compound & system & theory & distance between the Sn and N atoms of the bond being broken [angstrom] & Mayer bond order for the Sn-N bond being cleaved & distance between the H and N atoms of the bond being broken [angstrom] & Mayer bond order for the H-N bond being cleaved & d(Sn–N) of the forming bond [angstrom] & Mayer bond order of the forming Sn-N bond \\
\hline
transition state of the gas-phase protolysis Sn(N(CH3)2)4 + N2H4 → Sn(N(CH3)2)3(NH2NH) + HN(CH3)2 & singlet PES & ωB97X-D3(BJ) & 2.20 & 0.55 & 1.35 & 0.43 & 2.25 & 0.71 \\